Calculated properties

Calculations on ordered GeAs1.5P0.5 in #25 with DFT-HSE06 yield a formation energy from the elements of -0.03 eV/atom. Calculations on AlGe2P in #25 with first-order quasi-harmonic phonons in HSE06 (with r²SCAN's k-mesh correction) yield a V(300 K) from first-order QHA with HSE06 of 21.86 A^3/atom and a degree of cancellation of the positive part of the thermal expansion by negative-γ phonon modes at 300 K with the HSE06 hybrid functional of 23 %. Calculations on Al5Ga4 in #166 (spin-orbit: if heavy) with isotropic Eliashberg theory in r²SCAN yield an isotropic Eliashberg Tc of 3.5 K. Calculations on CdAsP in #24 with DFT-r2SCAN yield a calculated density of 5.08 g/cm³, an energy relative to competing phases of 30 meV atom⁻¹ and a cohesive energy of 2.59 eV/atom. With DFT-HSE06, we obtain for Ga5CsSb6 in #34 a calculated Eg^dir of 1.25 eV. With r²SCAN+U, we obtain for V3Nb4AlO16 in #25 a lowest optical phonon frequency ω_opt(Γ) of -93 cm-1. With DFT-r2SCAN, we obtain for Ga4Bi5O11 in #26 (wavelength: 555, thickness: 200) a CIE a* of 5, a color coordinate b* of -7, a chroma of 9, an integrated solar absorptance A_sol of an optically flat surface of 72 %, a T_vis (daylight, 200 nm thick film) of 5 % and a photon-energy span of the hyperbolic band of 0.32 eV. Calculations on B9C2N9 in #160 with DFT-PBEsol yield a formation energy from the elements of -1.18 eV/atom. Calculations on β-gallium oxide with strained cells' levels (r²SCAN, without spin-orbit coupling) yield an electron deformation potential of 7.4 eV. With DFT-r2SCAN, we obtain for BeCuSi3 in #156 (spin-unpolarized) a formation energy from the elements of 0.02 eV/atom. With DFT-r2SCAN, we obtain for a (1 0 1)-oriented TcYB2 surface in #62 a work function Φ of 2.69 eV. With HSE06+D3, we obtain for GaTeBr in Pnnm a formation energy from the elements of -0.65 eV/atom. With DFT-r2SCAN, we obtain for the (100) surface of Ta3NbTc4 in Im-3m a surface energy γ of 3.30 J m-2. Calculations on Li3Y3Se2O12 in Ia-3d with DFT-HSE06 yield a calculated Eg^dir of 4.87 eV, a calculated band gap including spin-orbit coupling of 4.86 eV, a calculated density of 4.94 g/cm³ and an energy relative to competing phases of 64 meV atom⁻¹. Calculations on ZrNb2ON4 in Cmc21 (gap: HSE06, wavelength: 248, period: 100, width: 30, height: 150) with Meep, on r²SCAN with the gap of HSE06 yield a wire-grid PER at 248 nm of 51.9 dB and a wire-grid polarizer transmittance at 248 nm of 40 %. With DFT-r2SCAN, we obtain for OsSi2S2 in P21/c a calculated density of 6.40 g/cm³, an energy relative to competing phases of 282 meV atom⁻¹ and a cohesive energy of 5.00 eV/atom. Calculations on Nb3NiBiPb3O13 in #7 (temperature: 300) with Boltzmann equation in PET-OMat, on a structure that the potential relaxed and DFT didn't yield a wave-like tunneling fraction of κL at 300 K from the Boltzmann transport equation with a machine learning potential of 58.16 %, a 4ph share of the total scattering rate of heat-carrying phonons at 300 K (phonon BTE with an ML potential) of 12.4 %, a phonon mean-free-path at a normalised accumulated thermal conductivity of 0.5 at 300 K (Peierls–Boltzmann equation, ML interatomic potential) of 4.2 nm, an a-axis lattice thermal conductivity at 300 K (BTE, machine-learned potential) of 0.96 W/m-K, a MLIP-based phonon thermal conductivity in the b direction at 300 K from Boltzmann transport theory of 1.10 W/m-K and a c-axis κ_lat at 300 K from Boltzmann transport with a machine-learned force field of 0.90 W/m-K. Calculations on Hf3TiRu4 in Im-3m (spin-orbit: if heavy) with Ziman's formula (on r²SCAN's electron-phonon coupling, with PBEsol's spin-orbit correction) yield a d ln ρe-ph/dT at T = 300 K (r2SCAN, SOC-corrected where applicable) of 0.375 % per K. Calculations on Pd3S4 in #223 with DFT-r2SCAN yield an atomic volume of 20.0 A^3/atom. With DFT-r2SCAN, we obtain for the (100) surface of K2HgGeTe4 in I-42m a surface energy γ of 0.21 J m-2. Calculations on SbPO4 (antimony phosphate) in #11 (gap: G0W0) with the Bethe-Salpeter equation (on r²SCAN's bands) yield an Eb^BSE (lowest singlet exciton) of 0.868 eV, an energy of the first bright exciton relative to the lowest singlet exciton of 88 meV, an E(first non-dark singlet) − E(S1) of 88 meV, a total oscillator strength per unit volume of the lowest-energy bright exciton of 1.82 per nm³, a f_osc (first bright exciton, optimal polarization) of 5.5 per nm³ and an exciton singlet–triplet splitting of 1089.2 meV. With DFT-r2SCAN, we obtain for FeTlLiKF6 in #216 an atomic volume of 13.4 A^3/atom. Calculations on SnTl2Se2 in #166 with r²SCAN+rVV10 yield a formation energy from the elements of -0.43 eV/atom. Calculations on Ti4La2O11 in #4 with DFT-r2SCAN yield a calculated VBM–CBM gap of 2.69 eV.